First-principles data

crystal & space group & case & functional & result \\
\hline
Pd₈Al₂Sb & C2/m & (51-1) slab & the study of adsorption in HSE06+D4 (starting from r2SCAN's structures) & E_ads(H) from HSE06+D4 -0.63 eV; E_ads(S) from HSE06+D4 -1.39 eV; HSE06-D4 adsorption energy of H relative to that of S 0.76 eV \\
ordered InSb₀.₅P₀.₅ & I-42d & - & DFT-HSE06 & volume 30.0 Å³/atom \\